Within DFT (r2SCAN), Ca<sub>3</sub>LaSbTe<sub>3</sub> (P4/nmm, #129) is found to have a magnetic moment per atom of 0.0 μ_B/atom.

NaLi2B2O4F (Ibam) was studied in DFT (r2SCAN), where its magnetic moment per atom equals 0.0 μ_B/atom.

AgBrCl (C2/m) was studied in r2SCAN+rVV10, where its magnetic moment per atom equals 0.0 μ_B/atom.

Within r2SCAN+U, LiFePO<sub>5</sub> (C2/m, #12) is found to have a magnetic moment per atom of 0.0 μ_B/atom.